1. Heusler InCo2Fe, at 9 GPa: LDA lowest optical-branch frequency at the BZ center (negative for an imaginary mode) 202.0 1/cm
2. ZnCdSeTe [Pmm2], -1% biaxial strain in the (001) plane: PET-MAD-S 1.6 (machine-learned potential) lowest optical-branch frequency at the BZ center (negative for an imaginary mode) 50.43 1/cm
3. Ta2LiCsO6 [Fm-3m]: GGA-PBEsol lowest optical-branch frequency at the BZ center (negative for an imaginary mode) -210.4 1/cm
4. Al2CaC2 [P2/m]: GGA-PBE lowest optical-branch frequency at the BZ center (negative for an imaginary mode) 157.8 1/cm
5. AuInSn2 [P-3m1]: PET-OMat-S (machine-learned potential) lowest optical-branch frequency at the BZ center (negative for an imaginary mode) 38.54 1/cm
6. Al5PAs2Sb2 [Imm2]: SevenNet-l3i5 (machine-learned potential) lowest optical-branch frequency at the BZ center (negative for an imaginary mode) 60.34 1/cm
7. Ru2YSi2 [I4/mmm]: r²SCAN lowest optical-branch frequency at the BZ center (negative for an imaginary mode) 140.0 1/cm
8. SnTiO4 [Cmmm], on the lattice of GeSnO4: GGA-PBEsol (remark: doubtful) lowest optical-branch frequency at the BZ center (negative for an imaginary mode) -64.46 1/cm
9. SnHfSr2O6 [I4/m]: SevenNet-l3i5 (machine-learned potential) lowest optical-branch frequency at the BZ center (negative for an imaginary mode) -85.43 1/cm
10. Al8CoLu2 [P4/mmm]: PET-OMat-S (machine-learned potential) lowest optical-branch frequency at the BZ center (negative for an imaginary mode) 89.57 1/cm
11. B2 AlCo, +1% biaxial strain in the (110) plane: GGA-PBE lowest optical-branch frequency at the BZ center (negative for an imaginary mode) 306.9 1/cm
12. Al2NP [Amm2]: PET-OMat-S+D3(BJ) (machine-learned potential) (remark: doubtful: it relaxed to a cell whose proportions differ from the given one's by over 8%) lowest optical-branch frequency at the BZ center (negative for an imaginary mode) -255.8 1/cm